formula	symmetry	theory	result	measured
RuIr8	I4/mmm	MACE-MPA-0 (machine-learned potential)	elastic constant C44 267.4 GPa; νH 0.270; longitudinal acoustic velocity (polycrystalline average) 5.953 km/s; transverse elastic wave velocity in the polycrystal 3.340 km/s; Debye temperature from elastic constants 455.7 K	-
trigonal Cd₂Hg₄Se₃Te₃	#156	Stillinger-Weber (force field)	elastic constant C44 16.71 GPa; νH 0.325; longitudinal acoustic velocity (polycrystalline average) 3.106 km/s; transverse elastic wave velocity in the polycrystal 1.581 km/s; Debye temperature from elastic constants 168.3 K	-
trigonal NbTa₂SiC₄	#156	PET-MAD-S 1.6 (machine-learned potential)	elastic constant C44 83.25 GPa; νH 0.318; longitudinal acoustic velocity (polycrystalline average) 6.275 km/s; transverse elastic wave velocity in the polycrystal 3.244 km/s; Debye temperature from elastic constants 457.8 K	-
tetragonal MgSc₂Rh	#123	PET-OMat-S (machine-learned potential)	elastic constant C44 49.46 GPa; νH 0.293; longitudinal acoustic velocity (polycrystalline average) 5.007 km/s; transverse elastic wave velocity in the polycrystal 2.710 km/s; Debye temperature from elastic constants 330.4 K	-
rhombohedral MgTcF₆	#148	PET-MAD-S 1.6 (machine-learned potential)	elastic constant C44 33.86 GPa; νH 0.100; longitudinal acoustic velocity (polycrystalline average) 3.700 km/s; transverse elastic wave velocity in the polycrystal 2.467 km/s; Debye temperature from elastic constants 344.7 K	-
hexagonal Ti₂TaCu₆	#191	PET-MAD-S 1.6 (machine-learned potential)	elastic constant C44 23.48 GPa; νH 0.347; longitudinal acoustic velocity (polycrystalline average) 4.676 km/s; transverse elastic wave velocity in the polycrystal 2.262 km/s; Debye temperature from elastic constants 319.6 K	-
chalcopyrite cadmium tin diarsenide	-	PET-MAD-S 1.6 (machine-learned potential)	elastic constant C44 30.52 GPa; νH 0.321; longitudinal acoustic velocity (polycrystalline average) 3.859 km/s; transverse elastic wave velocity in the polycrystal 1.982 km/s; Debye temperature from elastic constants 216.7 K	transverse speed of sound 2.06 km/s, Debye temperature 234 K (from data near 4 K, thermal conductivity)
Ga6Al2Se5S3	P3m1	PET-MAD-S 1.6+D3(BJ) (machine-learned potential)	elastic constant C44 9.64 GPa; νH 0.256	-
BaBe2CdB2O6F2	P-3	PET-OMat-S (machine-learned potential)	elastic constant C44 33.79 GPa; νH 0.247; longitudinal acoustic velocity (polycrystalline average) 5.796 km/s; transverse elastic wave velocity in the polycrystal 3.361 km/s; Debye temperature from elastic constants 495.1 K	-
rhombohedral CTe₂ (carbon ditelluride)	#166	r²SCAN+D3(BJ)	elastic constant C44 1.23 GPa	-
tetragonal V₂Fe₂PtNi₃	#107	PET-OMat-S (machine-learned potential)	elastic constant C44 122.9 GPa; νH 0.291; longitudinal acoustic velocity (polycrystalline average) 5.575 km/s; transverse elastic wave velocity in the polycrystal 3.028 km/s; Debye temperature from elastic constants 437.1 K	-
Ti2Ir2Co2MgGa	P-4m2	PET-OMat-S (machine-learned potential)	elastic constant C44 99.33 GPa; νH 0.335; longitudinal acoustic velocity (polycrystalline average) 5.096 km/s; transverse elastic wave velocity in the polycrystal 2.538 km/s; Debye temperature from elastic constants 353.0 K	-